DFT results

compound; case; functional; remark; C_Q(⁶⁷Zn) [MHz]
low-density amorphous structure of InGaZnO4 at 5.53 grams per cubic centimetre; "Zn atom (bonded to 4 O; 3.26 Å from the defect) at an O vacancy holding two H (charge +2; as one H on metal and a hydroxyl; the missing O was bonded to 3 In and 1 Ga; nearest metals Ga at 1.9 Å, In at 2.3 Å, In at 2.4 Å, In at 2.6 Å and In at 3.5 Å)"; HSE06 on r2SCAN geometries; "such values missed their lab check; a learned potential made the glass; includes a lasting rearrangement of the glass"; -24.3